Task: estimate the PBEsol result for CsBe4P3 (P4/mmm, No. 123) (+2% axial strain in the [100] direction) (remark: doubtful).
Answer: mean electronic relative permittivity 8.827 and long-wavelength refractive index (mean over directions) 2.971

Q: What does PBEsol give for LuZn3InO6 (R3m, No. 160) (remark: doubtful)?
A: The mean electronic relative permittivity is 4.920 and the long-wavelength refractive index (mean over directions) is 2.218.

Task: estimate the EV93 result for YPdAs (F-43m) (remark: doubtful).
Answer: mean electronic relative permittivity 17.37 and long-wavelength refractive index (mean over directions) 4.167

Task: estimate the r2SCAN+D3(BJ)-ATM result for ordered Cs1.5Rb0.5PdTe2 (C2, No. 5) (remark: doubtful).
Answer: mean electronic relative permittivity 6.514 and long-wavelength refractive index (mean over directions) 2.552

Task: estimate the r2SCAN+D3(BJ) result for Ag2BiGaTe4 (I-4, No. 82).
Answer: mean electronic relative permittivity 10.62 and long-wavelength refractive index (mean over directions) 3.259

Task: estimate the GAM result for CsScCdBr6 (P312, No. 149).
Answer: mean electronic relative permittivity 3.175, long-wavelength refractive index (mean over directions) 1.782 and birefringence (extraordinary less ordinary index) -0.167

Task: estimate the BLYP result for RbLi2YCl6 (R-3, No. 148) (P = 6 GPa).
Answer: mean electronic relative permittivity 2.853, long-wavelength refractive index (mean over directions) 1.689 and birefringence (extraordinary less ordinary index) -0.082

Q: What does r2SCAN+D3(BJ) give for ordered CsNa0.5Li0.5Te (P-4m2, No. 115)?
A: The mean electronic relative permittivity is 4.063, the long-wavelength refractive index (mean over directions) is 2.016 and the birefringence (extraordinary less ordinary index) is -0.054.

Task: estimate the PBEsol result for Y2AgAuS4 (Pm).
Answer: mean electronic relative permittivity 8.239 and long-wavelength refractive index (mean over directions) 2.870

Q: What does PBEsol give for CsK3Au2P2 (Pm) (remark: doubtful)?
A: The mean electronic relative permittivity is 7.196 and the long-wavelength refractive index (mean over directions) is 2.683.

Q: What does PBEsol give for MgHfO3 (R-3, No. 148)?
A: The mean electronic relative permittivity is 4.016, the long-wavelength refractive index (mean over directions) is 2.004 and the birefringence (extraordinary less ordinary index) is -0.151.

Task: estimate the PBEsol result for ordered Sn0.75Si0.25O2 (P3, No. 143).
Answer: mean electronic relative permittivity 2.735, long-wavelength refractive index (mean over directions) 1.654 and birefringence (extraordinary less ordinary index) -0.004